Computed values

When Zr2STe2Se in #8 is calculated with rVV10 (remark: doubtful: it relaxed to a cell whose proportions differ from the given one's by over 8%), the mean density of states in a window of roughly ±0.4 eV centred on EF is 0.205 states/eV per atom and the ΔE_mix vs. Cm Zr2SSe3 and Cm Zr2STe3 is -3.332 meV per atom.
When LuCoC in #131 is calculated with DFT (r2SCAN), the mean density of states in a window of roughly ±0.4 eV centred on EF is 0.455 states/eV per atom, the spin polarisation in the vicinity of the Fermi level is -19.57 %, the maximum zone-centre vibrational frequency of the computational cell is 881.7 cm^-1 and the largest on-site spin moment is 1.169 μ_B.
We ran DFT (LDA) on Hg4RhNi in #139 and found that its mean density of states in a window of roughly ±0.4 eV centred on EF is 0.423 states/eV per atom.
We ran hybrid DFT (HSE06) on Ta2Co in #140 and found that its mean density of states in a window of roughly ±0.4 eV centred on EF is 0.645 states/eV per atom and its maximum zone-centre vibrational frequency of the computational cell is 328.7 cm^-1.
When ordered Zr0.25Ti0.75Te2 in #166 (-1% uniaxial strain along [1-100]) is calculated with OFR2, the mean density of states in a window of roughly ±0.4 eV centred on EF is 0.425 states/eV per atom.
When Ba2SrCa7Mg2 in I4mm is calculated with hybrid DFT (HSE06), the mean density of states in a window of roughly ±0.4 eV centred on EF is 0.898 states/eV per atom.
When Ca10CuAg in I4/mmm (+1.2% biaxial strain in the (110) plane) is calculated with DFT (LDA), the mean density of states in a window of roughly ±0.4 eV centred on EF is 1.055 states/eV per atom, the strain energy is 1.756 meV per atom and the average in-plane stress (tensile positive) is 0.579 GPa.
When AlAg in #59 is calculated with DFT (r2SCAN), the mean density of states in a window of roughly ±0.4 eV centred on EF is 0.234 states/eV per atom, the directionally averaged bare plasma frequency is 6.662 eV and the (ρλ)_avg over directions is 13.20 10⁻¹⁶ Ω m².
We ran DFT (r2SCAN) on A15 Nb3Au and found that its mean density of states in a window of roughly ±0.4 eV centred on EF is 1.140 states/eV per atom.
We ran WC on Hf2TiZr6Ag3 in Cmmm (+3% biaxial strain in the (001) plane) and found that its mean density of states in a window of roughly ±0.4 eV centred on EF is 0.926 states/eV per atom.
When Au2NaAg5 in #65 is calculated with BEEF-vdW, the mean density of states in a window of roughly ±0.4 eV centred on EF is 0.270 states/eV per atom.
We ran DFT (LDA) on Mn2Ru4Al3In3 in #139 and found that its mean density of states in a window of roughly ±0.4 eV centred on EF is 0.660 states/eV per atom, its spin polarisation in the vicinity of the Fermi level is -30.16 % and its largest on-site spin moment is 2.907 μ_B.
We ran WC on TaC in P-62m and found that its mean density of states in a window of roughly ±0.4 eV centred on EF is 0.575 states/eV per atom.
We ran hybrid DFT (HSE06) on BaMg2Ge2 in #69 and found that its mean density of states in a window of roughly ±0.4 eV centred on EF is 0.206 states/eV per atom.
When Ti2NbAlC2 in #156 is calculated with r²SCAN+rVV10, the mean density of states in a window of roughly ±0.4 eV centred on EF is 0.315 states/eV per atom.
When Al3GaN2As2 in Amm2 is calculated with SCAN, the mean density of states in a window of roughly ±0.4 eV centred on EF is 0.147 states/eV per atom.